First-principles data

With rev-vdW-DF2, we obtain for solid Sn(C4H9)2(C4H6S2) (C4H9 has SMILES [CH2-]CCC, C4H6S2 has SMILES CC([S-])=C(C)[S-]) (molecular crystal, space group P-1, 4 formula units per primitive cell) a mean Sn-S bond length of 2.498 Å, a mean Sn-C bond length of 2.179 Å, a shortest intermolecular S-H contact of 2.71 Å, a shortest intermolecular S-S contact of 3.42 Å, a shortest intermolecular H-H contact of 2.07 Å and a shortest intermolecular Sn-S contact of 3.01 Å.